DFT results

crystal & space group & case & expt. & method & remark & conduction-band effective mass [mₑ] \\
\hline
ordered Hf$_{0.25}$Zr$_{0.25}$Ti$_{0.5}$S$_{2}$ & Pm & - & - & GLLB-SC & - & 0.49 \\
Cs$_{2}$TlLaCl$_{6}$ & Fm$\bar{3}$m & - & - & RPBE & - & 4.96 \\
Cs$_{2}$SnPbCl$_{6}$ & P4/mmm & -2% (001) biaxial strain & - & PBE & - & 0.21 \\
AuAsSSe & R3m & at 3 GPa & - & vdW-DF-cx & doubtful: the gap is so narrow that the bands may be inverted & 0.19 \\
La$_{2}$ScAlO$_{6}$ & P4/mmm & - & - & r2SCAN & - & 0.62 \\
BaCdSn$_{2}$O$_{6}$ & R3 & - & - & PBEsol & - & 0.20 \\
LiPb2O6I & Fm-3m & +1.5% biaxial strain in the (111) plane & - & PBE & - & 0.87 \\
ordered Ga$_{0.6}$Al$_{0.4}$N & I$\bar{4}$m2 & - & - & PBE & - & 0.21 \\
ordered In$_{0.5}$Al$_{1.5}$O$_{3}$ & R3 & under biaxial strain of +1.5% in the (10$\bar{1}$0) plane, other dimensions fixed & - & PBEsol & - & 0.33 \\
Ga$_{2}$AlN$_{3}$ & P6$_{3}$mc & -3% (10$\bar{1}$0) biaxial strain & - & PBEsol & - & 0.23 \\
Sc3AlN4 & C2/m & - & - & PBE & - & 0.29 \\
Sc3GaO6 & R3 & - & - & LDA & - & 1.70 \\
Sc$_{2}$BiAlO$_{6}$ & R3 & - & - & PBEsol & - & 0.78 \\
cubic strontium stannate & - & - & - & r2SCAN & - & 0.23 \\
W2Se3Te & P3m1 & -1% uniaxial strain along [11-20] & - & optB88-vdW & doubtful & 0.50 \\
24R-silicon carbide & R3m & applied [0001]–[1$\bar{1}$00] shear of +1.2% & unstrained SiC (α, P63mc): electron mass 0.6 m_e (averaged effective mass) & GFN1-xTB (tight binding) & doubtful & 0.60 \\
α-cesium lead bromide & - & - & - & r2SCAN & - & 0.22 \\
magnesium titanate & C2/m & - & - & PBEsol & doubtful & 4.89 \\
Sn3Si5 & C2/c & -3.6% uniaxial strain along [100], other dimensions held & - & LDA & doubtful: the gap is so narrow that the bands may be inverted & 0.26 \\
orthorhombic tridymite (SiO2) & C2221 & +1% biaxial strain in the (001) plane & SiO2 (amorphous): electron mass 0.5 m_e (film, tunnelling effective mass, thermally grown thin oxide, Fowler-Nordheim tunnelling) & PBEsol & - & 0.55 \\
wurtzite gallium phosphide & P6$_{3}$mc & -0.5% (0001) biaxial strain & GaP (F-43m): electron mass 0.25 m_e (n-type, cyclotron mass, B along [100], pulsed-field cyclotron resonance) & RPBE & - & 0.19 \\
InGaAl4N6 & Cm & -2.25% uniaxial strain along [010] & - & PBEsol & - & 0.25 \\
Pb$_{2}$SnSeTe$_{2}$ & Cm & - & - & r2SCAN & - & 0.17 \\
MgGe$_{3}$Zn$_{2}$O$_{6}$ & P3m1 & lattice parameters set to MgSn$_{3}$Zn$_{2}$O$_{6}$ values & - & vdW-DF-cx & doubtful & 0.56 \\
ferroelectric orthorhombic zirconia & - & uniaxial [001] strain of -1.6% & - & r2SCAN+rVV10 & doubtful & 1.31 \\
KInClBr & P4mm & - & - & PBE & - & 0.34 \\
BaAlGaO3F2 & P-62c & - & - & PBE+D4 & - & 0.41 \\
ordered W$_{0.5}$Mo$_{0.5}$S$_{2}$ & R3m & +0.75% (0001) biaxial strain & - & GFN1-xTB (tight binding) & doubtful: it relaxed to a cell whose proportions differ from the given one's by over 8% & 0.83 \\
W$_{2}$MoS$_{6}$ & - & nanosheet, strained -0.5% along both in-plane axes & - & PBE & - & 0.41 \\
BaSi6N8 & Imm2 & -0.5% biaxial strain in the (100) plane & - & PBE & - & 1.09 \\
HfGeZrTiO$_{8}$ & I$\bar{4}$ & +0.8% (001) biaxial strain & - & r2SCAN & - & 2.58 \\
rhombohedral aluminum carbide & - & +3% (0001) biaxial strain & - & LDA & doubtful & 0.32 \\